First-principles data

Within r2SCAN, Ca5Pd4Au (P4/mmm, #123) is found to have a lightness (L*) of 83, a CIE 1976 a* coordinate of 5, a color parameter b* of 10 and a CIELAB chroma C* of 11.

Within r2SCAN, ScMg3In4 (I4/mmm) is found to have a lightness (L*) of 88, a CIE 1976 a* coordinate of 0.00, a color parameter b* of 1 and a CIELAB chroma C* of 1.

La2W2N5 (P4/mmm) was studied in r2SCAN, where its lightness (L*) equals 67, its CIE 1976 a* coordinate equals -4, its color parameter b* equals 2 and its CIELAB chroma C* equals 5.

Ta2BC (Cmcm) was studied in r2SCAN, where its lightness (L*) equals 73, its CIE 1976 a* coordinate equals 0.00, its color parameter b* equals -2 and its CIELAB chroma C* equals 2.

Zr2Be2Al (P4/mbm, #127) was studied in r2SCAN, where its lightness (L*) equals 80, its CIE 1976 a* coordinate equals 1, its color parameter b* equals 3 and its CIELAB chroma C* equals 3.

Ni3RhZn4 (Pmmm, #47) was studied in r2SCAN, where its lightness (L*) equals 81, its CIE 1976 a* coordinate equals -2, its color parameter b* equals 9 and its CIELAB chroma C* equals 10.

Sc8SiSe4S3 (R-3m) was studied in r2SCAN, where its lightness (L*) equals 62, its CIE 1976 a* coordinate equals -4, its color parameter b* equals 6 and its CIELAB chroma C* equals 7.

Zr4Ni7Ge6 (Im-3m) was studied in r2SCAN, where its lightness (L*) equals 76, its CIE 1976 a* coordinate equals 1, its color parameter b* equals 3 and its CIELAB chroma C* equals 3.